At the r2SCAN meta-GGA level, the 119Sn Mössbauer spectrum of La4IrSn (space group C2/c) shows a Sn isomer shift relative to CaSnO3 or SnO2 of 1.86 mm/s, a Sn Mössbauer ΔEQ of -0.43 mm/s, a principal EFG component Vzz at the Sn site of 5.11 ×10²¹ V/m² and an asymmetry parameter of the electric field gradient at Sn of 0.16. According to r2SCAN+rVV10, CsYAuTe3 (space group Cmcm) has a nearest-neighbour Au–Te distance of 2.74 Å, a nearest-neighbour Y–Te distance of 3.07 Å and a nearest-neighbour Cs–Te distance of 3.79 Å. According to r2SCAN meta-GGA, BaLa4Si3O13 (space group P63) has a formation enthalpy of -3.54 eV per atom. At the r2SCAN meta-GGA level, LaY2Pt9 (space group R-3m) shows a first-neighbor distance r(Pt–Pt) of 2.66 Å, a nearest-neighbour Y–Pt distance of 3.07 Å and a nearest-neighbour La–Pt distance of 3.12 Å. At the r2SCAN meta-GGA level, Pd2TeSe2 (space group P21/m) shows an average Bader charge of Pd of 0.06 e, an average Bader charge of Te of 0.18 e and an average Bader charge of Se of -0.15 e. At the r2SCAN meta-GGA level, Hf2In3 (space group P4/m) shows a stiffness coefficient c11 of 163 GPa, a stiffness coefficient c12 of 65.8 GPa, a stiffness coefficient c13 of 71.9 GPa, a stiffness coefficient c33 of 149 GPa, a stiffness coefficient c44 of 72.2 GPa and a stiffness coefficient c66 of 50.9 GPa. According to r2SCAN+rVV10, PbSnPoSe (space group R3m) has a formation enthalpy of -0.37 eV per atom. According to r2SCAN meta-GGA, TiCoPt2 (space group I4/mmm) has a theoretical band gap of 0.00 eV.